Simulation summary

[r²SCAN + T-matrix and Boltzmann transport] ZnInGaO4 in R3m, Y on Zn's site, ordered model, charge +1, no free-carrier scattering, 1e20 defects/cm³ (remark: this method missed its lab check on dopants that give free carriers; the real, disordered material conducts heat much less well): mean phonon-defect scattering rate τ⁻¹ at 1.5 THz from the mass perturbation VM alone = 0.087 ns⁻¹